Calculated properties

We ran r²SCAN+rVV10 on Sn2BrCl3 [C2/m] and found that its distance to the next valence band is 0.01 eV.